DFT results

Q: What does r2SCAN meta-GGA give for interstitial H in amorphous In-Ga-Sn oxide (In:Ga:Sn = 4:1:1) (mean over O sites bonded to 2 In + 1 Sn) (remark: a learned potential made the glass; not checked against measurements)?
A: The energy relative to the average O site (charge +1) is -0.24 eV.

Q: What does r2SCAN meta-GGA give for H_i defect in amorphous In-Ga-Mg oxide, cation ratio In:Ga:Mg = 1:1:1 (O-In2Ga1 sites, averaged) (remark: a learned potential made the glass; not checked against measurements)?
A: The energy relative to the average O site (charge +1) is -0.13 eV.